{"formula": "Mn2SSe2", "case": "two-dimensional structure", "xc": "DFT (r2SCAN)", "work function [eV]": 5.63}
{"formula": "Se2Ta", "case": "two-dimensional structure", "xc": "r²SCAN+D3(BJ)", "work function [eV]": 4.73}
{"formula": "CSeTa2Te", "case": "two-dimensional structure", "xc": "r²SCAN+rVV10", "remark": "doubtful", "work function [eV]": 5.11}
{"formula": "InSb2Se", "case": "sheet, two layers, parallel, Sb over Se", "xc": "r²SCAN+D3(BJ)", "remark": "doubtful", "work function [eV]": 5.34}
{"formula": "Ni2SnTe2", "case": "sheet, two layers, turned 180°, Te over Ni", "xc": "r²SCAN+D3(BJ)", "work function [eV]": 5.01}
{"formula": "GeSb2Se4", "case": "sheet, two layers, parallel, Se over Se", "xc": "MS2", "remark": "doubtful: the k-mesh, or the interpolation on it, may be too coarse", "work function [eV]": 5.57}
{"formula": "Ni3GaTe2", "case": "sheet", "xc": "rVV10", "work function [eV]": 4.40}
{"formula": "AsSe3Sn", "case": "two-dimensional structure, bilayer, 180° twist, Se on top of Se", "xc": "BEEF-vdW", "work function [eV]": 5.48}
{"formula": "GeNi3Te2", "case": "two-dimensional structure, double layer, interlayer rotation 180°, Te at the Ge top site", "xc": "MS-B86bl", "work function [eV]": 4.15}
{"formula": "CNbSe2Ta", "case": "two-dimensional structure, double layer, interlayer rotation 180°, Se at the Nb top site", "xc": "rev-vdW-DF2", "remark": "doubtful", "work function [eV]": 5.20}
{"formula": "MnSeTe", "case": "sheet", "xc": "DFT (LDA)", "remark": "doubtful", "work function [eV]": 4.84}
{"formula": "FeCl2", "case": "sheet, two layers, parallel, Cl over Cl", "xc": "HSEsol", "remark": "doubtful: this k-mesh is coarse for a metal", "work function [eV]": 5.54}
{"formula": "CoSe", "case": "sheet, two layers, parallel, Se over a hollow", "xc": "DFT (r2SCAN)", "work function [eV]": 4.48}
{"formula": "In2O", "case": "sheet, two layers, parallel, In over O", "xc": "DFT (LDA)", "work function [eV]": 4.36}
{"formula": "Ge2SeTe", "case": "two-dimensional structure, two monolayers stacked with a 180° twist, selenium above deeper-lying germanium", "xc": "mTASK", "remark": "doubtful", "work function [eV]": 2.74}
{"formula": "Ti2PSe2", "case": "sheet, two layers, parallel, Se over P", "xc": "r²SCAN+D3(BJ)", "work function [eV]": 5.44}
{"formula": "Ga2Mn2Se5", "case": "two-dimensional structure, parallel-stacked bilayer, Se on top of Se", "xc": "DFT (r2SCAN)", "work function [eV]": 4.05}
{"formula": "NiTe", "case": "two-dimensional structure, parallel-stacked bilayer with Te directly above non-interfacial Te", "xc": "DFT (LDA)", "work function [eV]": 4.81}
{"formula": "AsCo2Te2", "case": "two-dimensional structure, 2L, parallel, top-layer Te over bottom-layer Co", "xc": "DFT (LDA)", "work function [eV]": 4.83}
{"formula": "AsNi2Se2", "case": "two-dimensional structure, double layer, interlayer rotation 180°, Se at the As top site", "xc": "MVS", "work function [eV]": 5.67}
{"formula": "STeW", "case": "two-dimensional structure, 2L, parallel, top-layer S over bottom-layer Te", "xc": "DFT (LDA)", "remark": "doubtful", "work function [eV]": 3.13}
{"formula": "S2SnZn", "case": "two-dimensional structure, parallel-stacked bilayer, S on top of S", "xc": "rVV10", "remark": "doubtful", "work function [eV]": 3.40}
{"formula": "NbSeTe", "case": "two-dimensional structure, 2L, parallel, top-layer Se over bottom-layer Nb", "xc": "r²SCAN+D3(BJ)", "remark": "doubtful", "work function [eV]": 5.18}
{"formula": "PbSnSe2", "case": "sheet, two layers, turned 180°, Pb over Se", "xc": "HISS", "remark": "doubtful", "work function [eV]": 5.71}